Computed values

Crystal; Space group; Case; Method; Result
Al3 As3 In1 Sb1; P3m1; neutral As_Sb, 32-atom host supercell; HSE06; "average nearest-neighbor outward relaxation at the defect site -0.126 Å; maximum atomic displacement in the host lattice 0.146 Å"
tin monoxide(010); P2₁2₁2₁; 13.6 Å slab; HSE06; surface energy per unit area 0.5 J/m2